Simulation summary

| crystal | case | method | remark | result |
|---|---|---|---|---|
| dried amorphous SiO₂ surface with strained, exposed Si and a free OH density of 1.4 nm⁻² | O atom (in C2H4O; bonded to C, and to Si of the surface) of reacted MeCHO (inserted into a surface Si-O bond), adsorbed at an areal density of 0.69/nm² | PBEsol ΔSCF on r2SCAN+rVV10 geometries | not checked against measurements; one small patch, and a learned potential made the glass; the surface is metastable, as it has a lower form; other products may be lower | core-level O 1s binding-energy shift (relative to O bonded to C in gaseous MeCHO) -0.55 eV |
| low-density amorphous InGaZnO₄ (5.24 g/cm³) | O atom (bonded to 2 In and 1 Ga; 3.93 Å from the defect) at an O vacancy (charge 0; the missing O was bonded to 2 Ga and 1 Zn; nearest metals Zn at 1.5 Å, Ga at 1.5 Å, Ga at 2.6 Å, In at 3.3 Å and In at 3.8 Å) | DFT (r2SCAN) | such values missed their lab check; a learned potential made the glass; includes a lasting rearrangement of the glass | ¹⁷O C_Q 5.58 MHz; quadrupolar asymmetry parameter ηQ 0.46 |